According to r²SCAN, TiAuCuIn (space group F-43m) has a density of states within about 0.2 eV of the Fermi level of 0.503 states/eV per atom and a mean Fermi velocity of 4.095 10⁵ m/s. According to HSE06, tetragonal TaNbSn (space group I4mm) has a density of states within about 0.2 eV of the Fermi level of 0.324 states/eV per atom and a mean Fermi velocity of 5.874 10⁵ m/s. According to r²SCAN, the (11-20) surface of BaPdGe2 (space group R-3m) (8.6 Å film) (remark: doubtful) has a density of states within about 0.2 eV of the Fermi level of 0.538 states/eV per atom. According to HSE03, the (100) surface of Fe2Co2Al7 (space group C2/m) (8.9 Å film) has a density of states within about 0.2 eV of the Fermi level of 0.204 states/eV per atom and a largest spin moment on one atom of 3.266 μB. At the GGA-PBEsol level, the (111) surface plane of cubic Cu3Sn (space group Pm-3m) (slab thickness = 4.4 Å) shows a density of states within about 0.2 eV of the Fermi level of 0.515 states/eV per atom. At the HSE12s+SOC level, a free-standing 2D crystal of monoclinic ScTeSe4 (space group C2/m) (1 layer thick) shows a density of states within about 0.2 eV of the Fermi level of 0.431 states/eV per atom. According to HISS, the (10-10) surface plane of trigonal Sc2Zr3N4 (space group P-3m1) (slab thickness = 11.1 Å) has a density of states within about 0.2 eV of the Fermi level of 0.271 states/eV per atom. According to HISS, the (10-11) surface of Ta5Nb2Ni6 (space group R-3m) (8.3 Å film) has a density of states within about 0.2 eV of the Fermi level of 0.608 states/eV per atom. According to r²SCAN, the (100) surface plane of tetragonal BaPd2InAl (space group P4/nmm) (slab thickness = 4.6 Å) (remark: doubtful) has a density of states within about 0.2 eV of the Fermi level of 0.510 states/eV per atom. According to HSE06+D3(BJ), a free-standing 2D crystal of monoclinic TaWMo3S10 (space group Cm) (2 monolayers) has a density of states within about 0.2 eV of the Fermi level of 0.171 states/eV per atom. At the LDA level, the (100) surface of Cs2VCl4Br2 (space group I4/mmm) (11.0 Å film) shows a density of states within about 0.2 eV of the Fermi level of 0.865 states/eV per atom, a spin polarisation near the Fermi level of 100 % and a largest spin moment on one atom of 1.058 μB. According to HSE06, the (110) surface of Mg2Sc3Ni2 (space group Cmmm) (3.6 Å film) has a density of states within about 0.2 eV of the Fermi level of 0.597 states/eV per atom, a spin polarisation near the Fermi level of 3.75 % and a largest spin moment on one atom of 0.960 μB. According to HSEsol+SOC, the (001) surface plane of monoclinic Ta2PtPd4 (space group C2/m) (slab thickness = 12.6 Å) has a density of states within about 0.2 eV of the Fermi level of 0.304 states/eV per atom. At the r²SCAN level, the (11-20) surface plane of hexagonal Au3Zn (space group P-6m2) (slab thickness = 5.8 Å) (remark: doubtful) shows a density of states within about 0.2 eV of the Fermi level of 0.402 states/eV per atom. At the GGA-PBEsol level, the (10-10) surface plane of rhombohedral Sc2GeSe (space group R-3m) (slab thickness = 4.4 Å) shows a density of states within about 0.2 eV of the Fermi level of 0.680 states/eV per atom. According to HISS, the (100) surface plane of tetragonal HfTaSi (space group P4/nmm) (slab thickness = 9.5 Å) has a density of states within about 0.2 eV of the Fermi level of 0.613 states/eV per atom.